DFT results

At the r²SCAN level, Ti4IrAu (P4/mmm, #123) shows a density of states within about 0.2 eV of the Fermi level of 0.452 states/eV per atom.
According to HSE, the (001) surface of MnCo4Ge6 (I-42m) (4.3 Å film) has a density of states within about 0.2 eV of the Fermi level of 0.204 states/eV per atom, a spin polarisation near the Fermi level of 20.53 % and a largest spin moment on one atom of 4.592 μB.
At the r²SCAN level, the In3Sb2(10-10) surface (P-3m1, #164) (17.0 Å film) shows a density of states within about 0.2 eV of the Fermi level of 0.204 states/eV per atom.
According to r²SCAN, SrNi2Si (Pmmn, #59) has a density of states within about 0.2 eV of the Fermi level of 0.361 states/eV per atom.
At the GGA-PBEsol level, the (110) surface of Sc4RuPd3 (P4/mmm) (11.3 Å film) (remark: doubtful) shows a density of states within about 0.2 eV of the Fermi level of 0.622 states/eV per atom.
According to r²SCAN, the (100) surface of La2Zn2In (P4/mbm) (7.2 Å film) has a density of states within about 0.2 eV of the Fermi level of 0.973 states/eV per atom.
According to optB88-vdW, a (11-20) surface slab of InGaTe (about 8 Å thick) has a density of states within about 0.2 eV of the Fermi level of 0.264 states/eV per atom.
According to HSE, the MgLaRhSi2(1 0 0) surface (I-4m2, #119) (10.3 Å film) has a density of states within about 0.2 eV of the Fermi level of 0.454 states/eV per atom.